First-principles data

According to r2SCAN on r2SCAN+rVV10 geometries, a C atom (in C3H9Si; bonded to 3 H and Si; C-Si 1.87 Å; one of 2 alike) of reacted SiMe3Cl (split into C3H9Si (on O) and Cl (on Y)) on fluorinated (111)-oriented bixbyite Y2O3 surface with 3.1 μ-F per nm² (coverage 0.52 × 10¹⁴ cm⁻²) (remark: other products may be lower) has a Bader charge on C in the ground state of -0.82 e, a Bader charge of C with the core hole (hole charge included) of -1.42 e and a ΔN_Bader of the adsorbate (core-hole state minus ground state, overestimates charge transfer) of 0.11. According to r2SCAN on r2SCAN+rVV10 geometries, a C atom (bonded to O and 3 C; one of 4 alike) of intact adsorbed Hf(OtBu)4 on a-Al2O3 functionalized with OH at 7.2 groups/nm² (coverage 0.45 × 10¹⁴ cm⁻²) (remark: one small patch, and a learned potential made the glass; the surface is metastable, as it has a lower form; partly dissociated, with a bond stretched by over 18%; a bond of the surface opens) has a Bader charge on C in the ground state of 0.61 e, a Bader charge of C with the core hole (hole charge included) of -0.48 e, a ΔN_Bader of the adsorbate (core-hole state minus ground state, overestimates charge transfer) of 0.09 and a spread of the C 1s initial-state shifts across like atoms (highest minus lowest) of 0.56 eV. According to r2SCAN on r2SCAN+rVV10 geometries, a C atom (in CH3O; bonded to 3 H and O) of reacted SiMe3(OMe) (split into C3H9Si (on O) and CH3O (on Zr)) on pristine (-111) facet of m-ZrO2 (coverage 0.75 × 10¹⁴ cm⁻²) (remark: other products may be lower) has a Bader charge on C in the ground state of 0.50 e, a Bader charge of C with the core hole (hole charge included) of -0.55 e and a ΔN_Bader of the adsorbate (core-hole state minus ground state, overestimates charge transfer) of 0.18. At the r2SCAN on r2SCAN+rVV10 geometries level, a C atom (in C4H10BO2; bonded to 2 H, O and C; one of 2 alike) of the adsorbed product of the step O-H* + B(OEt)3 → O-B(OEt)2* + EtOH on α-cristobalite SiO2(101) surface with 4.9 single silanol groups per nm² (coverage 0.61 × 10¹⁴ cm⁻²) (remark: the product may have lower forms) shows a Bader charge on C in the ground state of 0.51 e, a Bader charge of C with the core hole (hole charge included) of -0.55 e and a ΔN_Bader of the adsorbate (core-hole state minus ground state, overestimates charge transfer) of 0.07. At the r2SCAN level, Ge at the Si position next to vanadium at the Si position in 4H-silicon carbide (4H, q = +1, Si site with 4 C at 1.89–1.90 Å and Si site with 4 C at 1.88–1.89 Å) shows a QTAIM charge of a single C atom 1.2 Å away from the defect centre of -2.07 e, an average Bader charge of 2 C atoms 2.5 Å from the defect center (lower-valued of 2 types at that distance) of -2.46 e, a C Bader charge averaged over 2 atoms of the type with the higher signed value among 2 types 2.5 Å from the defect center of -2.37 e, a QTAIM charge of a single Si atom 2.7 Å away from the defect centre of 2.78 e, a QTAIM charge of a single C atom 3.3 Å away from the defect centre of -2.37 e and a QTAIM charge of a single C atom 3.4 Å away from the defect centre of -2.44 e. According to r2SCAN on r2SCAN+rVV10 geometries, a C atom (in C4H10O2Sb; bonded to 3 H and C; one of 2 alike) of the adsorbed product of the step N-H* + Sb(OEt)3 → N-Sb(OEt)2* + EtOH on β-Si3N4(0001) with 6.0 NH2 and 6.0 NH per nm² (coverage 0.67 per nm²) (remark: the product may have lower forms; less sure, as electrons probably drifted into a level that the hole pulls down) has a Bader charge of C with the core hole (hole charge included) of -1.11 e and a ΔN_Bader of the adsorbate (core-hole state minus ground state, overestimates charge transfer) of 0.08. According to r2SCAN on r2SCAN+rVV10 geometries, a C atom (bonded to 3 H and N; C-N 1.47 Å; one of 3 alike) of intact adsorbed Hf(NEtMe)4 on O(2×2)/Ru(0001) surface with hcp-site O at 1/4 ML coverage (coverage 0.57 × 10¹⁴ cm⁻²) has a Bader charge on C in the ground state of 0.28 e, a Bader charge of C with the core hole (hole charge included) of -0.80 e, a ΔN_Bader of the adsorbate (core-hole state minus ground state, overestimates charge transfer) of 0.45 and a spread of the C 1s initial-state shifts across like atoms (highest minus lowest) of 0.17 eV. According to r2SCAN on r2SCAN+rVV10 geometries, a C atom (in C4H12N2Zr; bonded to 3 H and N; one of 4 alike) of the adsorbed product of the step O-H* + O-Zr(NMe2)3* → (O)2Zr(NMe2)2* + HNMe2 (earlier: Zr(NMe2)4 binds at O-H and loses NMe2 as HNMe2) on a-InGaZnO4 functionalized with OH at 6.9 groups/nm² (coverage 0.86 × 10¹⁴ cm⁻²) (remark: one small patch, and a learned potential made the glass; the surface is metastable, as it has a lower form; the product may have lower forms) has a Bader charge on C in the ground state of 0.36 e, a Bader charge of C with the core hole (hole charge included) of -0.76 e, a ΔN_Bader of the adsorbate (core-hole state minus ground state, overestimates charge transfer) of 0.17 and a spread of the C 1s initial-state shifts across like atoms (highest minus lowest) of 0.25 eV. At the r2SCAN on r2SCAN+rVV10 geometries level, a C atom (bonded to 3 H and In; one of 2 alike) of intact adsorbed InMe3 on fluorinated m-HfO2(-111) slab with 18.3 F atoms per nm² of surface (coverage 0.76 × 10¹⁴ cm⁻²) (remark: the surface is metastable, as it has a lower form; partly dissociated, with a bond stretched by over 18%; at best metastable, as a reacted form is lower; a bond of the surface opens) shows a Bader charge on C in the ground state of -0.41 e, a Bader charge of C with the core hole (hole charge included) of -1.23 e, a ΔN_Bader of the adsorbate (core-hole state minus ground state, overestimates charge transfer) of 0.12 and a spread of the C 1s initial-state shifts across like atoms (highest minus lowest) of 0.08 eV. At the r2SCAN on r2SCAN+rVV10 geometries level, a C atom (bonded to 3 H and N; one of 8 alike) of intact adsorbed Ti(NMe2)4 on clean C54 TiSi2(001) surface (coverage 0.64 × 10¹⁴ cm⁻²) (remark: the thin slab distorts; the surface is metastable, as it has a lower form; partly dissociated, with a bond stretched by over 18%) shows a Bader charge on C in the ground state of 0.35 e, a Bader charge of C with the core hole (hole charge included) of -0.79 e, a ΔN_Bader of the adsorbate (core-hole state minus ground state, overestimates charge transfer) of 0.52 and a spread of the C 1s initial-state shifts across like atoms (highest minus lowest) of 0.46 eV. According to r2SCAN on r2SCAN+rVV10 geometries, a C atom (bonded to 3 H and O; one of 4 alike) of intact adsorbed Hf(OMe)4 on hydroxylated anatase TiO2(001), with 4.7 terminal OH per nm² (coverage 0.78 per nm²) (remark: the real surface's full reconstruction is left out) has a Bader charge on C in the ground state of 0.41 e, a Bader charge of C with the core hole (hole charge included) of -0.60 e, a ΔN_Bader of the adsorbate (core-hole state minus ground state, overestimates charge transfer) of 0.20 and a spread of the C 1s initial-state shifts across like atoms (highest minus lowest) of 0.19 eV. According to r2SCAN on r2SCAN+rVV10 geometries, a C atom (bonded to H and 2 O, and to O of the surface) of intact adsorbed HCOOH on bare wurtzite ZnO(10-10) (coverage 0.75 per nm²) (remark: at best metastable, as a reacted form is lower) has a Bader charge on C in the ground state of 1.57 e, a Bader charge of C with the core hole (hole charge included) of 0.43 e and a ΔN_Bader of the adsorbate (core-hole state minus ground state, overestimates charge transfer) of 0.65. At the r2SCAN on r2SCAN+rVV10 geometries level, a C atom (in C6H18N3Ti; bonded to 3 H and N; one of 6 alike) of the adsorbed product of the step Ti(NMe2)4 → Ti(NMe2)3* + NMe2* on clean InP(110) slab (coverage 0.68 × 10¹⁴ cm⁻²) (remark: the product may have lower forms) shows a Bader charge on C in the ground state of 0.29 e, a Bader charge of C with the core hole (hole charge included) of -0.79 e, a ΔN_Bader of the adsorbate (core-hole state minus ground state, overestimates charge transfer) of 0.22 and a spread of the C 1s initial-state shifts across like atoms (highest minus lowest) of 0.60 eV. According to r2SCAN on r2SCAN+rVV10 geometries, a C atom (in a molecule with no bond to the surface; bonded to 2 H and 2 C) of intact adsorbed EtCOOH on Si(100)-(2×1), with one OH and one H on each dimer, and every OH on the same side of the row (coverage 0.85 per nm²) (remark: the surface is metastable, as it has a lower form; at best metastable, as a reacted form is lower) has a Bader charge on C in the ground state of 0.01 e, a Bader charge of C with the core hole (hole charge included) of -1.08 e and a ΔN_Bader of the adsorbate (core-hole state minus ground state, overestimates charge transfer) of 0.08. According to r2SCAN on r2SCAN+rVV10 geometries, a C atom (bonded to H, N and C, and to Ta of the surface; C-N 1.40 Å, C-C 1.43 Å, C-surface Ta 2.27 Å) of intact adsorbed pyridine on bare Ta(110) slab (coverage 0.81 × 10¹⁴ cm⁻²) has a Bader charge on C in the ground state of 0.19 e, a Bader charge of C with the core hole (hole charge included) of -0.89 e and a ΔN_Bader of the adsorbate (core-hole state minus ground state, overestimates charge transfer) of 0.82. According to r2SCAN on r2SCAN+rVV10 geometries, a C atom (in C4H10Al; bonded to 2 H, C and Al; one of 2 alike) of the adsorbed product of the step AlEt3 → AlEt2* + Et* on bare TiN(100) (coverage 0.86 per nm²) (remark: the product may have lower forms) has a Bader charge on C in the ground state of -0.66 e, a Bader charge of C with the core hole (hole charge included) of -1.31 e and a ΔN_Bader of the adsorbate (core-hole state minus ground state, overestimates charge transfer) of 0.65. According to r2SCAN on r2SCAN+rVV10 geometries, a C atom (in C5H7O2, which has no bond to the surface; bonded to O and 2 C; one of 2 alike) of reacted acetylacetone (enol) (split into C5H7O2 (with no bond to the surface) and H (on N)) on GaN(10-10) with one NH2 on each surface Ga atom and one H on each surface N atom (coverage 1.01 × 10¹⁴ cm⁻²) (remark: other products may be lower) has a Bader charge on C in the ground state of 0.78 e, a Bader charge of C with the core hole (hole charge included) of -0.37 e and a ΔN_Bader of the adsorbate (core-hole state minus ground state, overestimates charge transfer) of 0.12. At the r2SCAN on r2SCAN+rVV10 geometries level, a C atom (in C2H3O2; bonded to 2 O and C) of reacted acetic acid (split into C2H3O2 (on Al) and H (on O)) on AlN(0001) with three OH and one H2O per four outermost Al atoms, one on each (coverage 1.00 × 10¹⁴ cm⁻²) (remark: the slab has an unscreened polarization field; the surface is metastable, as it has a lower form; other products may be lower) shows a Bader charge on C in the ground state of 1.64 e. At the r2SCAN on r2SCAN+rVV10 geometries level, a C atom (in C2H3O2; bonded to 3 H and C) of reacted acetic acid (split into C2H3O2 (on La) and H (on O)) on hydroxylated h-La2O3(0001) with 10.0 OH nm⁻² (coverage 0.83 × 10¹⁴ cm⁻²) (remark: one of several forms of this termination; the surface is metastable, as it has a lower form; other products may be lower; a little less sure, as it converged slowly) shows a Bader charge of C with the core hole (hole charge included) of -1.09 e and a ΔN_Bader of the adsorbate (core-hole state minus ground state, overestimates charge transfer) of 0.10. According to r2SCAN on r2SCAN+rVV10 geometries, a C atom (bonded to H and 2 C, and to 2 Mo of the surface; C-C 1.52 Å, C-surface Mo 2.36 to 2.41 Å) of intact adsorbed CoCp2 on bare Mo(110) slab (coverage 0.89 × 10¹⁴ cm⁻²) (remark: partly dissociated, with a bond stretched by over 18%) has a Bader charge on C in the ground state of -0.44 e, a Bader charge of C with the core hole (hole charge included) of -1.18 e and a ΔN_Bader of the adsorbate (core-hole state minus ground state, overestimates charge transfer) of 0.82. According to r2SCAN on r2SCAN+rVV10 geometries, a C atom (in C11H10Co2O5; bonded to O and Co; C-O 1.14 Å, C-Co 1.75 Å) of the adsorbed product of the step CCTBA → CO* + C11H10Co2O5* (CCTBA dissociates at its Co-C bond) on bare Pt(111) slab (coverage 0.94 × 10¹⁴ cm⁻²) (remark: the program warned about the relaxation's electronic state; the product may have lower forms) has a Bader charge on C in the ground state of 1.02 e, a Bader charge of C with the core hole (hole charge included) of 0.40 e and a ΔN_Bader of the adsorbate (core-hole state minus ground state, overestimates charge transfer) of 0.97. At the r2SCAN on r2SCAN+rVV10 geometries level, a C atom (bonded to 3 H and O) of intact adsorbed MeOH on bare Pd(111) slab (coverage 0.95 × 10¹⁴ cm⁻²) shows a Bader charge on C in the ground state of 0.46 e, a Bader charge of C with the core hole (hole charge included) of -0.64 e and a ΔN_Bader of the adsorbate (core-hole state minus ground state, overestimates charge transfer) of 0.34. According to r2SCAN on r2SCAN+rVV10 geometries, a C atom (in CH2O; bonded to 2 H and O, and to Rh of the surface) of the adsorbed product of the step OMe* → H2C=O* + H* (earlier: OMe is adsorbed alone) on bare Rh(111) slab (coverage 1.01 × 10¹⁴ cm⁻²) (remark: the product may have lower forms) has a Bader charge on C in the ground state of 0.48 e, a Bader charge of C with the core hole (hole charge included) of -0.50 e and a ΔN_Bader of the adsorbate (core-hole state minus ground state, overestimates charge transfer) of 0.84. At the r2SCAN on r2SCAN+rVV10 geometries level, a C atom (in a molecule with no bond to the surface; bonded to 3 H and Si; one of 6 alike) of intact adsorbed SiMe3(NHSiMe3) on bare Ir(111) slab (coverage 0.98 × 10¹⁴ cm⁻²) (remark: at best metastable, as a reacted form is lower) shows a Bader charge on C in the ground state of -0.76 e and a spread of the C 1s initial-state shifts across like atoms (highest minus lowest) of 0.37 eV.